Computed values

We ran RPBE on r2SCAN geometries on a knocked-on silicon atom in ordered Si₀.₅Ge₀.₅ [No. 216] (PKA coordinated by 4 Ge, 144-atom supercell, 0 K, recoil direction [-1 -0.72 0.65], 11° from the direction to a bonded neighbor, impact parameter 0.5 Å with the Ge atom 2.4 Å ahead, single trajectory, PKA energy 20.6 eV) (remark: not checked against measurements) and found that its max. PE over trajectory frames (perfect lattice taken as zero) is 14.80 eV.
When a knocked-on nitrogen atom in Si₃N₄ (one simulation in a 182-atom β-Si₃N₄ cell at 0 K, 24.8 eV transferred to an atom outside the threefold axes with 3 bonds to Si, momentum directed along [0.21 -0.78 0.57 1], 27° from the direction of a bonded neighbour, Si atom at forward distance 1.5 Å and lateral offset 0.8 Å) is calculated with r2SCAN molecular dynamics, the excess potential energy over the defect-free crystal at t = 25.95 fs is 14.26 eV, the excess potential energy over the defect-free crystal at t = 39.89 fs is 16.72 eV, the excess potential energy over the defect-free crystal at t = 60.31 fs is 18.28 eV, the excess potential energy over the defect-free crystal at t = 87.08 fs is 16.49 eV, the excess potential energy over the defect-free crystal at t = 130.41 fs is 15.77 eV and the excess potential energy over the defect-free crystal at t = 194.42 fs is 15.24 eV.